[transition-state theory on r2SCAN+rVV10] chlorine-passivated Si0.5Ge0.5(100)-(2×1) surface with a single Cl on every dimer atom, reaction Ge2H6 → GeH2(GeH3)* + H*, surface cell area 1.22 nm², p = 10 Pa (remark: this method missed its lab check on sticking probabilities; a lower, reacted state exists; one random arrangement of the alloy; the product can fall back, so it assumes a further step that takes 1 s; with estimated vibrations): log10 of net reaction events per site per second at 150 °C, disregarding competing reactions = -17.3, log10 of net reaction events per site per second at 250 °C, disregarding competing reactions = -15.0, log10 of net reaction events per site per second at 350 °C, disregarding competing reactions = -14.7, log10 of net reaction events per site per second at 450 °C, disregarding competing reactions = -14.4
[transition-state theory on optB88-vdW//r2SCAN+rVV10] bare C54-TiSi2(001), reaction MoCl5 → MoCl3* + Cl* + Cl* (in which further bonds part too), 1.57 nm² cell, gas at 10 Pa (remark: r2SCAN+rVV10 missed its lab check on sticking probabilities; other bonds change too; the slab has a lower form): log10 of net reaction events per site per second at 150 °C, disregarding competing reactions = 4.2, log10 of net reaction events per site per second at 250 °C, disregarding competing reactions = 4.1, log10 of net reaction events per site per second at 350 °C, disregarding competing reactions = 4.0, log10 of net reaction events per site per second at 450 °C, disregarding competing reactions = 3.9
[transition-state theory on HSE06-D3(BJ)//r2SCAN+rVV10] a-Si3N4 surface bearing 4.3 NH2 groups and 4.3 NH groups per nm², reaction N-H* + HfCl4 → N-HfCl3* + HCl at a full inhibitor layer of benzotriazole (bound by benzotriazole + NH2* → C6H4N3* + NH3; 3.4 per nm²), surface cell area 1.16 nm², p = 10 Pa (remark: not checked against measurements; from a constrained structure, not a true saddle; its edge-sharing tetrahedra may be unusually reactive; one patch of a glass that a learned potential made; the slab has a lower form; with estimated vibrations): log10 of net reaction events per site per second at 150 °C, disregarding competing reactions = -16.7, log10 of net reaction events per site per second at 250 °C, disregarding competing reactions = -13.8, log10 of net reaction events per site per second at 350 °C, disregarding competing reactions = -11.9
[transition-state theory on optB88-vdW//r2SCAN+rVV10] amorphous Al2O3 surface with an OH density of 7.2 nm⁻², reaction C3H9Si* + H2O → C3H10OSi + H* at a full inhibitor layer of (dimethylamino)trimethylsilane (bound by SiMe3(NMe2) + H* → SiC3H9* + C2H7N; 2.7 per nm²), surface cell area 1.11 nm², p = 10 Pa (remark: r2SCAN+rVV10 missed its lab check on layers' densities and losses; a higher saddle may lie on the way; a lower path may exist; one patch of a glass that a learned potential made; the slab has a lower form; with estimated vibrations): log10 of net reaction events per site per second at 150 °C, disregarding competing reactions = -10.7, log10 of net reaction events per site per second at 250 °C, disregarding competing reactions = -8.6, log10 of net reaction events per site per second at 350 °C, disregarding competing reactions = -7.1, log10 of net reaction events per site per second at 450 °C, disregarding competing reactions = -6.0
[transition-state theory on r2SCAN+rVV10] Cu (111), bare, reaction [C4H4N]* + Hf(NMe2)4 → NMe2* + [C4H4N]Hf(NMe2)3* (Hf(NMe2)4 = tetrakis(dimethylamido)hafnium) at a full inhibitor layer of pyrrole (bound by pyrrole → C4H4N* + ½ H2; 4.0 per nm²), less one molecule per cell,, surface cell area 1.48 nm², p = 10 Pa (remark: not checked against measurements; the product can fall back, so it assumes a further step that takes 1 s; with estimated vibrations): log10 of net reaction events per site per second at 150 °C, disregarding competing reactions = -3.1, log10 of net reaction events per site per second at 250 °C, disregarding competing reactions = -6.0, log10 of net reaction events per site per second at 350 °C, disregarding competing reactions = -8.0
[transition-state theory on HSE06-D3(BJ)//r2SCAN+rVV10] amorphous HfO2 surface with an OH density of 6.7 nm⁻², reaction O-H* + Hf(NMe2)4 → O-Hf(NMe2)3* + HNMe2 (Hf(NMe2)4 = tetrakis(dimethylamido)hafnium) at a full inhibitor layer of benzenethiol (bound by PhSH + OH* → C6H5S* + H2O; 4.2 per nm²), surface cell area 1.19 nm², p = 10 Pa (remark: not checked against measurements; a surface atom is drawn up, over an unknown barrier; from a constrained structure, not a true saddle; one patch of a glass that a learned potential made; other bonds change too; with estimated vibrations): log10 of net reaction events per site per second at 150 °C, disregarding competing reactions = -34.0, log10 of net reaction events per site per second at 250 °C, disregarding competing reactions = -28.6, log10 of net reaction events per site per second at 350 °C, disregarding competing reactions = -24.8
[transition-state theory on HSE06-D3(BJ)//r2SCAN+rVV10] hydroxylated m-ZrO2(-111) with 4.5 bridging OH/nm², reaction Mo(PhEt)2 → Mo(PhEt)* + PhEt (Mo(PhEt)2 = bis(ethylbenzene)molybdenum), surface cell area 1.33 nm², p = 10 Pa (remark: r2SCAN+rVV10 missed its lab check on sticking probabilities; a higher saddle may lie on the way; a lower path may exist; an upper limit): log10 of net reaction events per site per second at 150 °C, disregarding competing reactions = -5.9, log10 of net reaction events per site per second at 250 °C, disregarding competing reactions = -4.0, log10 of net reaction events per site per second at 350 °C, disregarding competing reactions = -3.5, log10 of net reaction events per site per second at 450 °C, disregarding competing reactions = -3.1
[transition-state theory on r2SCAN+rVV10] amorphous WO3 with 4.1 OH per nm² (a model of tungsten's native oxide), reaction Hf(NMe2)4 → Hf(NMe2)3* + NMe2* (Hf(NMe2)4 = tetrakis(dimethylamido)hafnium), 1.46 nm² cell, gas at 10 Pa (remark: this method missed its lab check on sticking probabilities; a lower path may exist; one patch of a glass that a learned potential made; the product can fall back, so it assumes a further step that takes 1 s; with estimated vibrations): log10 of net reaction events per site per second at 150 °C, disregarding competing reactions = -1.0, log10 of net reaction events per site per second at 250 °C, disregarding competing reactions = -1.5, log10 of net reaction events per site per second at 350 °C, disregarding competing reactions = -4.1, log10 of net reaction events per site per second at 450 °C, disregarding competing reactions = -6.1
[transition-state theory on rev-vdW-DF2//r2SCAN+rVV10] OH-terminated amorphous TiO2 (4.1 groups/nm²) bearing Ru(dmbd)(CO)2* formed from Ru(dmbd)(CO)3 by CO elimination, reaction Ru(dmbd)(CO)2* + H2 → RuH(CO)2(dmbd·H)* (and then RuC8H12O2 leaves to the gas), surface cell area 1.46 nm², p = 10 Pa (remark: not checked against measurements; a lower path may exist; an upper limit; one patch of a glass that a learned potential made; the saddle may be that of another motion): log10 of net reaction events per site per second at 150 °C, disregarding competing reactions = -2.1, log10 of net reaction events per site per second at 250 °C, disregarding competing reactions = -0.6, log10 of net reaction events per site per second at 350 °C, disregarding competing reactions = 0.4, log10 of net reaction events per site per second at 450 °C, disregarding competing reactions = 1.1
[transition-state theory on ωB97M-V//r2SCAN+rVV10] amorphous SiO2 with 4.1 OH per nm², reaction [C4H12NSi]* + Ru(acac)2(CO)2 → [C4H12NSi]Ru(acac)2(CO)* + CO (Ru(acac)2(CO)2 = bis(acetylacetonato)dicarbonylruthenium) at a full inhibitor layer of bis(dimethylamino)dimethylsilane (bound by SiMe2(NMe2)2 + H* → SiC4H12N* + C2H7N; 2.1 per nm²), 1.45 nm² cell, gas at 10 Pa (remark: not checked against measurements; one patch of a glass that a learned potential made; the slab has a lower form; with estimated vibrations): log10 of net reaction events per site per second at 150 °C, disregarding competing reactions = -16.0, log10 of net reaction events per site per second at 250 °C, disregarding competing reactions = -13.7, log10 of net reaction events per site per second at 350 °C, disregarding competing reactions = -12.1
[transition-state theory on optB88-vdW//r2SCAN+rVV10] bare W(110), reaction benzotriazole → C6H5N3* (with its ring open), 1.13 nm² cell, gas at 10 Pa (remark: r2SCAN+rVV10 missed its lab check on sticking probabilities): log10 of net reaction events per site per second at 150 °C, disregarding competing reactions = 4.4, log10 of net reaction events per site per second at 250 °C, disregarding competing reactions = 4.3, log10 of net reaction events per site per second at 350 °C, disregarding competing reactions = 4.3, log10 of net reaction events per site per second at 450 °C, disregarding competing reactions = 4.3
[transition-state theory on rev-vdW-DF2//r2SCAN+rVV10] amorphous Ta2O5 surface with an OH density of 4.7 nm⁻², reaction O-H* + MoO2Cl2 → O-MoO2Cl* + HCl at a full inhibitor layer of acetic acid (bound by AcOH + OH* → C2H3O2* + H2O; 3.9 per nm²), less one molecule per cell,, surface cell area 1.27 nm², p = 10 Pa (remark: not checked against measurements; from a constrained structure, not a true saddle; one patch of a glass that a learned potential made; other bonds change too; the slab has a lower form; with estimated vibrations): log10 of net reaction events per site per second at 250 °C, disregarding competing reactions = 0.1, log10 of net reaction events per site per second at 400 °C, disregarding competing reactions = -0.3, log10 of net reaction events per site per second at 550 °C, disregarding competing reactions = -0.5
[transition-state theory on r2SCAN+rVV10] clean TiN(100) surface, reaction [C5H4N]* + Mo(NtBu)2(NMe2)2 → NMe2* + [C5H4N]Mo(NtBu)2(NMe2)* (Mo(NtBu)2(NMe2)2 = bis(tert-butylimido)bis(dimethylamido)molybdenum) at a full inhibitor layer of pyridine (bound by pyridine → C5H4N* + ½ H2; 4.5 per nm²), surface cell area 1.78 nm², p = 10 Pa (remark: not checked against measurements; from a constrained structure, not a true saddle; the final products' energy is unknown; with estimated vibrations): log10 of net reaction events per site per second at 150 °C, disregarding competing reactions = -60.6, log10 of net reaction events per site per second at 250 °C, disregarding competing reactions = -50.4, log10 of net reaction events per site per second at 350 °C, disregarding competing reactions = -43.5
[transition-state theory on optB88-vdW//r2SCAN+rVV10] non-crystalline RuO2 skin on Ru(0001) carrying 3.8 OH groups per nm² (native oxide of ruthenium, modelled), reaction Ru(tmm)(CO)3 → Ru(tmm)(CO)2* + CO (Ru(tmm)(CO)3 = tricarbonyl(trimethylenemethane)ruthenium), surface cell area 1.57 nm², p = 10 Pa (remark: r2SCAN+rVV10 missed its lab check on sticking probabilities; includes a change of the surface's moments; its electronic state is in doubt; one patch of a glass that a learned potential made; other bonds change too; the adsorbed molecule has a nearly broken bond; the adsorbed product is no minimum; with estimated vibrations): log10 of net reaction events per site per second at 150 °C, disregarding competing reactions = -5.2, log10 of net reaction events per site per second at 250 °C, disregarding competing reactions = -4.4, log10 of net reaction events per site per second at 350 °C, disregarding competing reactions = -3.8, log10 of net reaction events per site per second at 450 °C, disregarding competing reactions = -3.4
[transition-state theory on r2SCAN+rVV10] Mo (110), bare, reaction MoO2Cl2 → MoO2Cl* + Cl* at a full inhibitor layer of thiophene (bound by thiophene → C4H4S*; 2.6 per nm²), less one molecule per cell,, surface cell area 1.54 nm², p = 10 Pa (remark: not checked against measurements; the product can fall back, so it assumes a further step that takes 1 s; with estimated vibrations): log10 of net reaction events per site per second at 250 °C, disregarding competing reactions = -5.0, log10 of net reaction events per site per second at 400 °C, disregarding competing reactions = -3.9, log10 of net reaction events per site per second at 550 °C, disregarding competing reactions = -3.2
[transition-state theory on rev-vdW-DF2//r2SCAN+rVV10] Ru (0001), bare, reaction Ta(NtBu)(NMe2)3 → Ta(NtBu)(NMe2)2* + NMe2* (Ta(NtBu)(NMe2)3 = (tert-butylimido)tris(dimethylamido)tantalum), surface cell area 1.01 nm², p = 10 Pa (remark: this method missed its lab check on sticking probabilities; crowded by its periodic images; the product can fall back, so it assumes a further step that takes 1 s): log10 of net reaction events per site per second at 150 °C, disregarding competing reactions = 4.1, log10 of net reaction events per site per second at 250 °C, disregarding competing reactions = 3.9, log10 of net reaction events per site per second at 350 °C, disregarding competing reactions = 3.7, log10 of net reaction events per site per second at 450 °C, disregarding competing reactions = 3.4